DFT results

We ran r2SCAN+rVV10 on a neutral Fe-on-Si antisite in Nb5Fe4Si4 (I4/m) (26-atom cell) and found that its density of states within about 0.4 eV of the Fermi energy is 0.638 states/eV per atom, its spin polarisation of the electronic states near the Fermi level is -7.09 %, its net magnetic moment of the simulation cell (spin only) is 19.75 μ_B and its maximum site-projected spin moment is 2.487 μ_B.
We ran HSE06 on neutral copper on the niobium site (CuNb) (3-fold site) in Nb2CuCS2 (P3m1) (simulation box of 24 atoms) and found that its density of states within about 0.4 eV of the Fermi energy is 0.226 states/eV per atom.
We ran HSE06 on a neutral O interstitial in Zr8CN7 (P4/mmm) (32-atom cell) and found that its density of states within about 0.4 eV of the Fermi energy is 0.221 states/eV per atom.
When In substituting for Ti in TiRh3 (Pm-3m) (1 in 8) is calculated with r²SCAN, the density of states within about 0.4 eV of the Fermi energy is 0.830 states/eV per atom.
We ran LDA on an iron atom occupying a palladium lattice site (FePd) in Pt5Pd2Zn (Pbam) (1 out of 8) and found that its density of states within about 0.4 eV of the Fermi energy is 1.054 states/eV per atom, its spin polarisation of the electronic states near the Fermi level is -0.88 %, its net magnetic moment of the simulation cell (spin only) is 4.531 μ_B and its maximum site-projected spin moment is 3.125 μ_B.
When a palladium atom occupying a rhodium lattice site (PdRh) (site 3 of 3) in WMo4Rh5 (P4/mmm) (x_Pd = 20%) is calculated with HSE06, the density of states within about 0.4 eV of the Fermi energy is 0.453 states/eV per atom.
When a neutral Ti-on-W antisite in HfWTi3C5 (R3m) (40-atom cell) is calculated with TM, the density of states within about 0.4 eV of the Fermi energy is 0.232 states/eV per atom.
When neutral iridium on the lithium site (IrLi) in KLi6IrO6 (R-3m) (simulation box of 28 atoms) is calculated with r2SCAN+D3(BJ)-ATM, the density of states within about 0.4 eV of the Fermi energy is 0.183 states/eV per atom, the spin polarisation of the electronic states near the Fermi level is -44.41 %, the net magnetic moment of the simulation cell (spin only) is 2 μ_B and the maximum site-projected spin moment is 0.606 μ_B.